| Compound | Space group | System | Method | Remark | Result |
|---|---|---|---|---|---|
| clean (101)-oriented anatase-type TiO2 surface | - | surface Ti atom (bonded to 5 O, and to N of the adsorbate; 0.7 Å below the adsorbate-free surface's top heavy atom; one of 2 alike) beside intact adsorbed SiMe2(NMe2)2, surface coverage 0.86 nm⁻² | r2SCAN on r2SCAN+rVV10 geometries | - | ground-state partial charge on Ti from Bader analysis 2.29 e |
| bare Ti(0001) slab | - | surface Ti atom (bonded to 9 Ti, and to O and C of the adsorbate; level with the adsorbate-free surface's top heavy atom; one of 2 alike) beside reacted HCOOH (split into CHO2 (on Ti) and H (on Ti)), surface coverage 0.84 nm⁻² | r2SCAN on r2SCAN+rVV10 geometries | other products may be lower | ground-state partial charge on Ti from Bader analysis 0.49 e; Bader charge of Ti with the core hole (hole charge included) -0.29 e |
| TiN(001)/a-Ta2O5/TiN(001) MIM structure with 5.2 added oxygen atoms per nm² | - | Ti atom (bonded to 3 O at 1.82 to 2.17 Å and 2 N at 2.09 to 2.21 Å; bonded to the added O; 1.0 Å outside the electrode's outer plane) at interstitial O (1.8 Å into the amorphous Ta2O5 from the electrode's outer plane) in a stack | r²SCAN | one small model of the interface; includes a wider rearrangement of the stack | Bader partial charge q of titanium (ground state) 2.17 e |
| Ir(111) with a quarter monolayer of O adsorbed at fcc hollows in a (2×2) pattern | - | Ti atom (bonded to 4 F, and to O of the surface) of intact adsorbed TiF4, surface coverage 0.98 nm⁻² | r2SCAN on r2SCAN+rVV10 geometries | partly dissociated, with a bond stretched by over 18%; a bond of the surface opens | ground-state partial charge on Ti from Bader analysis 2.34 e; Bader charge of Ti with the core hole (hole charge included) 2.08 e; Bader electron gain ΔN of the adsorbate in response to core ionization (overestimates the transferred charge) 1.01 |
| 0.25 ML O(hcp)/Ru(0001)-(2×2) | - | Ti atom (in Br3Ti; bonded to 3 Br, and to O and 2 Ru of the surface) of reacted TiBr4 (split into Br3Ti (on O and Ru) and Br (on Ru)), surface coverage 0.99 nm⁻² | r2SCAN on r2SCAN+rVV10 geometries | other products may be lower | ground-state partial charge on Ti from Bader analysis 1.82 e; Bader charge of Ti with the core hole (hole charge included) 1.47 e; Bader electron gain ΔN of the adsorbate in response to core ionization (overestimates the transferred charge) 1.20 |
| clean C54-TiSi2(001) | - | surface Ti atom (bonded to H and 8 Si, and to C and Al of the adsorbate; level with the adsorbate-free surface's top heavy atom) beside reacted AlHMe2 (split into C2H6Al (on Si and Ti) and H (on Si and Ti)), surface coverage 0.64 nm⁻² | r2SCAN on r2SCAN+rVV10 geometries | the thin slab distorts; the surface is metastable, as it has a lower form; other products may be lower | ground-state partial charge on Ti from Bader analysis 1.26 e; Bader charge of Ti with the core hole (hole charge included) 0.86 e |
| hexagonal NbN | P-6m2 | Ti interstitial migration | r²SCAN | - | Bader charge of Ti in the lowest-energy configuration 1.22 e; μ(Ti) in the lowest-energy state 0 μB; relaxation volume in the lowest-energy state 26.0 Å^3; minimum Ti-N distance in the ground state 1.91 Å; minimum Ti-Nb distance in the ground state 2.24 Å |
| cubic NiSi2 | Fm-3m | Ti interstitial (Ti_i) | r²SCAN | - | QTAIM atomic charge q(Ti) 1.08 e; μ(Ti) 0 μB; relaxation volume ΔV_rel 12.9 Å^3; shortest Ti-Si interatomic distance 2.46 Å; shortest Ti-Ni interatomic distance 2.79 Å |
| trigonal V2N | P-31m | Ti interstitial migration | r²SCAN | - | QB(Ti, TS) from Bader charge analysis 0.62 e; magnetic moment of Ti at the transition state 0 μB; V_rel (saddle point) 16.5 Å^3; minimum Ti-N distance at the transition state 2.02 Å; minimum Ti-V distance at the transition state 2.05 Å |
| Ti atom inserted into amorphous LaAlO3 | - | charge state q = +2, lowest-energy site per supercell, averaged over supercells | r²SCAN | a learned potential made the glass | electrons lost by Ti according to Bader charge analysis 1.54 e; N↑ − N↓ 1 μB |